Calculated properties

Formula, Symmetry, Case, Functional, Remark, Thin-film resistivity at 295 K and 5 nm thickness [μΩ·cm], Thin-film resistivity at 295 K and 10 nm thickness [μΩ·cm], Thin-film resistivity at 295 K and 20 nm thickness [μΩ·cm]
Zr2Si, I4/mcm, "(110) top surface, current in that plane and perpendicular to [001], single crystal with fully diffuse surfaces", r²SCAN + a Boltzmann size-effect model, not checked against measurements; its bulk resistivity comes from a calculation that missed its lab check, 55.6, 44.0, 37.7